| formula | symmetry | method | ΔH$_f$ [eV/atom] | measured |
|---|---|---|---|---|
| antimony arsenide | R$\bar{3}$m, no. 166 | r²SCAN+rVV10 | 0.0 | - |
| FeRh$_{11}$Bi$_{36}$ | P$\bar{3}$, no. 147 | r²SCAN+rVV10 | -0.1 | - |
| TaCoRu$_2$ | P4/mmm, no. 123 | r2SCAN | -0.1 | - |
| cobalt ditelluride | R$\bar{3}$m, no. 166 | r²SCAN+rVV10 | -0.1 | CoTe2 (Pnnm): formation enthalpy = -19.5 kcal/mol (measured at 603-723 K, corrected to 298 K with estimated heat capacity change, emf cell) |
| ZrWO$_4$ | P2/c, no. 13 | r2SCAN | -2.7 | - |
| AlCrGeSe$_5$ | Pnma, no. 62 | r²SCAN+rVV10 | -0.7 | - |
| ThCuAsSe | P21/c | HSEsol | -1.2 | - |
| Ba$_3$Sn$_3$N$_4$ | C2, no. 5 | r2SCAN | -0.6 | - |
| TiFe$_2$GaC$_2$ | P6$_3$/mmc, no. 194 | r2SCAN | -0.2 | - |
| Zn$_2$Ti$_2$O$_5$ | Pmn2$_1$, no. 31 | r²SCAN+U | -2.5 | - |
| K$_2$Ga$_2$Te$_3$ | R32, no. 155 | r²SCANh | -0.9 | - |
| alpha-Fe$_2$O(PO$_4$) | - | r²SCAN+U | -2.1 | - |